DD-RSH-CAM gives Cuᵢ in monoclinic Ga₂O₃ (remark: a lower state may be missing; less sure for a partly filled d or f shell; the carriers may be the host's own; a charge may not be stable; the host's gap may be too wide; this method missed its lab check) a (2+/3+) defect level above the top of the valence band of 1.00 eV and a (2+/3+) defect level below the bottom of the conduction band of 4.75 eV.
HISS predicts that the Fᵢ–V_Ge center in zinc-blende SiGe (ordered-alloy cell, N↑ − N↓ equivalent to 2 μB with defect charge -1 and 1 μB with defect charge -2) (remark: the spin is unsure; this method missed its lab check) has a (2−/−) defect level above the top of the valence band of 1.28 eV and a (2−/−) defect level below the bottom of the conduction band of 0.07 eV.
r2SCAN+rVV10 on r2SCAN geometries gives an Cu atom inserted into amorphous MgAl₂O₄ (ensemble mean over amorphous models, lowest-energy site in each) (remark: not checked against measurements; a learned potential made the glass) a (+/2+) defect level above the top of the valence band of 0.75 eV and a (−/+) defect level above the top of the valence band of 3.47 eV.
dielectric-dependent range-separated hybrid r2SCAN gives S_i (within the layer) in free-standing single-layer GaS (remark: the defect holds the carrier little better than the perfect sheet does; one charge is never the lowest in HSE06 (negative U); a charge is only barely stable; such values missed their lab check) a (+/2+) defect level above the top of the valence band of 0.39 eV, a (+/2+) defect level below the bottom of the conduction band of 3.90 eV and an absolute (+2/+1) transition level (vacuum level = 0) of -6.94 eV.
HSE predicts that Si_ad on free-standing ML 2H-MoTe₂ (remark: the defect holds the carrier little better than the perfect sheet does; the same atoms are lower as another defect; such values missed their lab check) has a (2−/−) defect level above the top of the valence band of 1.85 eV, a (2−/−) defect level below the bottom of the conduction band of -0.28 eV and an absolute (-1/-2) transition level (vacuum level = 0) of -3.37 eV.
r²SCAN gives interstitial O in amorphous In-Ga-Zn-O with an In:Ga:Zn atomic ratio of 3:1:1 (site where the 0 charge state forms a peroxide anion, one O coordinated to three In at 2.26, 2.29 and 2.31 Å, the other to two In at 2.27 and 2.28 Å) (remark: a learned potential made the glass; not checked against measurements, and a related check on crystals missed; one site in one model) a (2−/0) defect level above the top of the valence band of 0.88 eV.
r2SCAN with HSE06 band edges predicts that Zn_Al in Al7 B1 N8 [Cm, monoclinic] (atomically ordered alloy, substitution at the 4b Wyckoff site, 4 neighbouring N atoms, average site–N distance 1.90 Å) (remark: a charge may not be stable; the host's gap may be too narrow; this method missed its lab check) has a (2+/3+) defect level above the top of the valence band of 0.13 eV and a (2+/3+) defect level below the bottom of the conduction band of 4.96 eV.
HSE predicts that C_O in alpha-Al₂O₃ [R3̄c, rhombohedral] (ground-state structure at each charge state q) (remark: not checked against measurements) has a (2−/−) defect level above the top of the valence band of 5.40 eV, a pressure dependence of the (-1/-2) level above E_V, d(E_T − E_V)/dP of 33 meV/GPa and a pressure derivative of the (-1/-2) level depth below the conduction-band minimum of 18 meV/GPa.
HSE gives Ta_Mo in freestanding 1L MoS₂ (2H phase, biaxial strain ε = +4%) (remark: such values missed their lab check) an acceptor ionization energy (−/0) of 0.53 eV, a (−/0) defect level below the bottom of the conduction band of 0.75 eV and an absolute (0/-1) transition level (vacuum level = 0) of -5.62 eV.
r²SCAN predicts that nitrogen incorporated in place of oxygen in a low-density amorphous InGaZnO₄ network (mass density 5.53 g/cm³) (threefold O site in the pristine host, with Ga at 1.85 Å and Zn at 1.87 and 1.97 Å) (remark: a learned potential made the glass; not checked against measurements, and a related check on crystals missed; one site in one model; in a larger cell the conduction band may take its electrons) has a (−/+) defect level above the top of the valence band of 1.23 eV.
r2SCAN with HSE06 band edges predicts that interstitial Cr in monoclinic ZrO2 [P21/c] (remark: a lower state may be missing; less sure for a partly filled d or f shell; the host's gap may be too narrow) has a (+/2+) defect level above the top of the valence band of 3.54 eV and a (+/2+) defect level below the bottom of the conduction band of 1.67 eV.
r2SCAN+rVV10 gives a through-layer Se divacancy on neighbouring sites of the two faces of free-standing single-layer 1T-SnSe₂ (remark: such values missed their lab check) a (+/2+) defect level above the top of the valence band of -0.05 eV, a (+/2+) defect level below the bottom of the conduction band of 1.16 eV, an absolute (+2/+1) transition level (vacuum level = 0) of -6.39 eV, a (0/+) defect level above the top of the valence band of 0.53 eV, a donor ionization energy (0/+) of 0.57 eV and an absolute (+1/0) transition level (vacuum level = 0) of -5.80 eV.